Simulation summary

DFT-r2SCAN gives RhPt2Al3 in P4/mmm an EFG Vzz (Rh) of 4.44 ×10²¹ V/m² and an asymmetry parameter of the electric field gradient at Rh of 0.00.
r2SCAN+rVV10 gives CsRhUS3 in Cmcm an EFG Vzz (Cs) of 9.64 ×10²¹ V/m², an asymmetry parameter of the electric field gradient at Cs of 0.33, a magnitude of the Cs quadrupole coupling constant of 0.799 MHz, a highest Cs NQR frequency of 0.169 MHz, an EFG Vzz (Rh) of -11.3 ×10²¹ V/m² and an asymmetry parameter of the electric field gradient at Rh of 0.96.
r2SCAN+rVV10 gives AlCs₂BS₄ in No. 70 an EFG Vzz (S) of 9.96 ×10²¹ V/m², an asymmetry parameter of the electric field gradient at S of 0.67, a magnitude of the S quadrupole coupling constant of 16.7 MHz and a highest S NQR frequency of 8.96 MHz.
DFT-r2SCAN gives Pt₄Y₂GeSi₃ in No. 115 an EFG Vzz (Y) of 2.71 ×10²¹ V/m², an asymmetry parameter of the electric field gradient at Y of 0.21, an EFG Vzz (Ge) of -6.27 ×10²¹ V/m², an asymmetry parameter of the electric field gradient at Ge of 0.00, a magnitude of the Ge quadrupole coupling constant of 29.7 MHz and a highest Ge NQR frequency of 4.95 MHz.
DFT-r2SCAN gives VSnAgO₅ in No. 15 an EFG Vzz (Ag) of -9.79 ×10²¹ V/m², an asymmetry parameter of the electric field gradient at Ag of 0.92, an EFG Vzz (Sn) of -17.5 ×10²¹ V/m², an asymmetry parameter of the electric field gradient at Sn of 0.13, an EFG Vzz (V) of 2.03 ×10²¹ V/m² and an asymmetry parameter of the electric field gradient at V of 0.13.
DFT-r2SCAN predicts that RhLaPN in No. 129 has an EFG Vzz (La) of -10.6 ×10²¹ V/m², an asymmetry parameter of the electric field gradient at La of 0.00, a magnitude of the La quadrupole coupling constant of 52.8 MHz, a highest La NQR frequency of 11.3 MHz, an EFG Vzz (Rh) of -6.35 ×10²¹ V/m² and an asymmetry parameter of the electric field gradient at Rh of 0.00.
r2SCAN+rVV10 predicts that C₁₂H₁₂Br₆N₆Re in No. 2 has an EFG Vzz (Re) of 8.69 ×10²¹ V/m², an asymmetry parameter of the electric field gradient at Re of 0.17, a magnitude of the Re quadrupole coupling constant of 407 MHz and a highest Re NQR frequency of 122 MHz.
r2SCAN+rVV10 predicts that In3BrCl5 in Cmmm has an EFG Vzz (Br) of -28.6 ×10²¹ V/m², an asymmetry parameter of the electric field gradient at Br of 0.03, a magnitude of the Br quadrupole coupling constant of 213 MHz and a highest Br NQR frequency of 107 MHz.
DFT-r2SCAN gives BiPtTeO6 in P-31c an EFG Vzz (Bi) of 13.1 ×10²¹ V/m², an asymmetry parameter of the electric field gradient at Bi of 0.00, a magnitude of the Bi quadrupole coupling constant of 134 MHz, a highest Bi NQR frequency of 22.4 MHz, an EFG Vzz (Te) of 5.71 ×10²¹ V/m² and an asymmetry parameter of the electric field gradient at Te of 0.00.
DFT-r2SCAN gives LaMnGa4 in Cmcm an EFG Vzz (La) of -4.15 ×10²¹ V/m², an asymmetry parameter of the electric field gradient at La of 0.19, a magnitude of the La quadrupole coupling constant of 20.7 MHz, a highest La NQR frequency of 4.41 MHz, an EFG Vzz (Mn) of -2.96 ×10²¹ V/m² and an asymmetry parameter of the electric field gradient at Mn of 0.09.
DFT-r2SCAN predicts that GaTlSiO₄ in No. 173 has an EFG Vzz (Si) of 0.40 ×10²¹ V/m² and an asymmetry parameter of the electric field gradient at Si of 0.00.
r2SCAN+U predicts that Co₂RbF₆ in No. 12 has an EFG Vzz (Co) of 11.4 ×10²¹ V/m², an asymmetry parameter of the electric field gradient at Co of 0.97, a magnitude of the Co quadrupole coupling constant of 115 MHz and a highest Co NQR frequency of 22.2 MHz.
DFT-r2SCAN gives LaCo2Zn in R3m an EFG Vzz (La) of -14.0 ×10²¹ V/m², an asymmetry parameter of the electric field gradient at La of 0.00, a magnitude of the La quadrupole coupling constant of 69.9 MHz, a highest La NQR frequency of 15.0 MHz, an EFG Vzz (Zn) of 5.77 ×10²¹ V/m² and an asymmetry parameter of the electric field gradient at Zn of 0.00.
DFT-r2SCAN predicts that Pd₇Ge in No. 225 has an EFG Vzz (Ge) of 0.00 ×10²¹ V/m².
DFT-r2SCAN predicts that Sr7CaPd2O12 in R32 has an EFG Vzz (Ca) of -5.42 ×10²¹ V/m², an asymmetry parameter of the electric field gradient at Ca of 0.00, a magnitude of the Ca quadrupole coupling constant of 5.35 MHz and a highest Ca NQR frequency of 1.15 MHz.
r2SCAN+U+rVV10 predicts that Rb3Co2Br8 in R-3m has an EFG Vzz (Co) of 0.34 ×10²¹ V/m², an asymmetry parameter of the electric field gradient at Co of 0.00, a magnitude of the Co quadrupole coupling constant of 3.50 MHz and a highest Co NQR frequency of 0.749 MHz.